Calculated properties

Formula & Space group & Case & Method & Remark & Result \\
\hline
monoclinic HfO₂ & P2₁/c, no. 14 & complex of a Nb dopant on a Hf site and an Y dopant on a Hf site, charge 0, atom: Y with 7 O at 2.15 to 2.33 Å, part of the defect & r2SCAN ΔSCF & such values missed their lab check, which had only other elements & core-level Y 3d binding-energy shift (relative to Y on Hf's site at charge -1) 0.34 eV; initial-state part of the Y 3d shift (relative to Y on Hf's site at charge -1) 0.35 eV; final-state (screening) part of the Y 3d shift (relative to Y on Hf's site at charge -1) -0.01 eV \\
amorphous GaZnO_x (Ga/Zn = 2/1) & - & Ga atom (with a share of the trapped electrons; neighbours O at 1.85, 1.94 and 1.99 Å; nearest metal Ga at 2.38 Å; 2.45 Å from the defect) at interstitial H (charge -1; as a hydroxyl; nearest metals Ga at 2.4 Å, Zn at 2.5 Å, Ga at 2.7 Å, Zn at 2.8 Å and Ga at 2.9 Å) & LAK ΔSCF on r2SCAN geometries & not checked against measurements; a learned potential made the glass; metals trap two of the electrons; includes a lasting rearrangement of the glass; without the cell's charged background, about 0.2 eV higher per unit of positive charge & core-level Ga 2p binding-energy shift (relative to its element's mean in the defect-free film) -0.35 eV \\
elementary step CHC(O)CCHCHC* + * → CCHCHCCO* + CH* on Pt(111) & - & - & rev-vdW-DF2 & - & C-C distance in the transition state (breaking bond) 1.83 Å; magnitude of the transition state's imaginary frequency (rigid slab) 463 cm-1; net Bader charge on the adsorbate in the transition state -0.43 e; zero-point correction to the forward barrier -0.10 eV \\
regular Ge-Ge bond near the nitrogen-incorporated GeO₂/Ge(001) interface & - & 0.1 Å into the amorphous GeO2 from interface 2, at a site bonded to 3 Ge + 1 O & HSE06 & one site in one model; one charge is only metastable; not converged with the cell's size; this method missed its lab check & transition level above valence band of Ge (0/-1) 2.02 eV; transition level below conduction band of Ge (0/-1) -1.36 eV; transition level above valence band of amorphous GeO2 (0/-1) 5.37 eV; transition level below conduction band of amorphous GeO2 (0/-1) -0.18 eV \\
IrO₂ & P4₂/mnm, no. 136 & rutile-type structure, in shear on (110) along [001], other stresses relaxed & r2SCAN & - & volume change (at 1.4% shear strain) 0.0 %; volume change (at 3.5% shear strain) 0.0 %; volume change (at 7% shear strain) 0.0 %; volume change (at 10.5% shear strain) -0.1 %; volume change (at 14% shear strain) -0.1 %; volume change (at 17.5% shear strain) -0.1 % \\
amorphous InGaO_x (In/Ga = 1/2) & - & O atom (of a hydroxyl; neighbours Ga at 1.85 Å (which has 4 O), In at 2.20 Å (6 O); H at 1.003 Å; 1.0 Å from the defect) at interstitial H (charge +1; as a hydroxyl; nearest metals Ga at 2.4 Å, Ga at 2.5 Å, In at 2.6 Å, Ga at 2.9 Å and In at 3.3 Å) & LAK on r2SCAN geometries & such values missed their lab check; a learned potential made the glass; includes a lasting rearrangement of the glass & quadrupole coupling C_Q of ¹⁷O 6.33 MHz; field-gradient asymmetry η 0.72 \\
rutile TiO₂ & - & Rh dopant on a Ti site, charge +2, spin 3/2, about C2 symmetry, nucleus: Rh with 6 O at 1.82 to 1.97 Å, part of the defect and with the most spin & PBEsol on HSE06 geometries & transition-metal guests' couplings missed their lab check; the ground state is unsure; the orbital term is left out, and may be large & isotropic ¹⁰³Rh hyperfine coupling a 20.0 MHz; axial ¹⁰³Rh hyperfine coupling b (A∥ = a + 2b) 0.76 MHz \\
gaseous B2H6 & - & name: diborane & binary-encounter-Bethe (BEB) theory on Hartree-Fock orbitals with an ωB97M-V threshold & this method missed its lab check & peak total electron-impact ionization cross section 5.91 Å² \\
MoP & P-6m2, no. 187 & solute Ti atoms, rich limits set by the pure elements or spontaneous vacancies, ignoring other compounds & RPBE on r2SCAN geometries & not checked against measurements & equilibrium activation energy of diffusion as an interstitial, from its most stable site (Mo-rich) 6.97 eV; equilibrium activation energy of diffusion as an interstitial, from its most stable site (P-rich) 8.23 eV \\
SrF₂ & Fm-3m, no. 225 & fluorite-type structure, in shear on (001) along [100], other stresses relaxed & RPBE & not checked against measurements; in r2SCAN an instability sets in before the peak & engineering shear strain at the peak stress 38.5 % \\
Co(Me-amd)2 adsorbed on Co/Si-terminated CoSi(100) precovered with 10.2 H per nm² & - & 1.56 nm² cell, Me-amd: N,N'-dimethylacetamidinate & rev-vdW-DF2 & - & shortest bond from adsorbate Co to surface Si 2.20 Å; shortest bond from adsorbate Co to surface Co 2.50 Å; shortest bond from adsorbate N to surface Co 1.98 Å; shortest bond from adsorbate N to surface Si 1.86 Å; longest Co-N bond length within the adsorbate 2.18 Å; longest C-N bond length within the adsorbate 1.48 Å \\
bixbyite In₂O₃ & - & Ru dopant on an In site, on the In site with 6 O neighbours at a mean 2.18 Å, net spin 3 μB at charge +2 and 2 μB at charge +1 & HSE06 & such values missed their lab check & relaxation energy (charge +2, from the geometry of charge +1) 0.72 eV; Huang Rhys factor (charge +2, from the geometry of charge +1) 14; effective phonon energy (charge +2, along the +2/+1 configuration coordinate) 44 meV; relaxation energy (charge +1, from the geometry of charge +2) 0.72 eV; Huang Rhys factor (charge +1, from the geometry of charge +2) 15; effective phonon energy (charge +1, along the +2/+1 configuration coordinate) 44 meV \\
Si & - & complex of Al on a lattice site and In on a lattice site, net spin 0 μB at charge 0 and 1 μB at charge -1 & HSE06 & such energies were too low in their lab check & vertical emission energy if radiative (electron capture at charge 0) 0.25 eV; vertical photoionization energy (electron release from charge -1) 0.70 eV; vertical emission energy if radiative (hole capture at charge -1) 0.44 eV; vertical photoionization energy (hole release from charge 0) 0.89 eV \\
hydroxylated hexagonal La2O3(0001), with 10.0 OH per nm² & - & Cl atom (bonded to La of the surface; accepting 4 H bonds from O) of reacted SiCl4 (split into Cl3Si (on O) and Cl (on La)), coverage 0.83 per nm² & r2SCAN on r2SCAN+rVV10 geometries & one of several forms of this termination; the surface is metastable, as it has a lower form; other products may be lower; a little less sure, as it converged slowly & Bader charge of Cl (with the core hole, counting its charge) 0.01 e; adsorbate's gain of Bader electrons with the core hole (which overstates the charge transfer) 0.18 \\
Si₂H₆* → SiH₃SiH₂* + H* on Mo(321) precovered with 10.8 F/nm² & - & 1.11 nm² cell & r2SCAN+rVV10//rev-vdW-DF2 & the same calculation in rev-vdW-DF2 missed its lab check on clean surfaces' barriers; the saddle is mainly another motion than the bond's breaking; the top lies below the separated reactants or products & energy of the transition state relative to the gas-phase reactant -1.53 eV \\
pristine (001) facet of monoclinic-phase ZrO₂ & - & ordered monolayer of the phosphonic acid C10H6F17O3P (R-PO(OH)2 → RPO3H* + H*, R = 1H,1H,2H,2H-perfluorodecyl, H* on a surface anion), 2.48 molecules per nm², 2 per cell & rev-vdW-DF2 & protons moved, so the layer isn't quite the equation's product; includes a rearrangement of the surface & number of gauche bonds in the tails 0 per cell; mean number of bonds to the surface 4 per molecule; mean bond length from the molecule's O to the surface's Zr 2.27 Å \\